Computed values

When a Zn atom (bonded to 5 O; 2.32 Å from the defect) at an O vacancy (charge +2; the missing O was bonded to 3 Ga and 1 Zn; nearest metals Ga at 2.1 Å, Zn at 2.3 Å, Ga at 2.4 Å, Ga at 2.4 Å and Ga at 3.1 Å) in a-InGaZnO$_{4}$ at a low density of 5.53 g/cm³ is calculated with r²SCAN (remark: such values missed their lab check; a learned potential made the glass; the sign means little, as η is near 1), the C_Q(⁶⁷Zn) is 27.0 MHz and the η (EFG) is 0.93.